First-principles data

Calculations on a neutral Zr vacancy defect (VZr) (4-fold site) in Zr$_{3}$Ge$_{3}$N$_{8}$ in R$\bar{3}$m, No. 166 (28-atom cell) with HSE06@PBE yield a theoretical width of the largest electronic gap close to E$_{F}$ of 1.264 eV and a theoretical electronic gap between occupied and empty levels of 1.061 eV.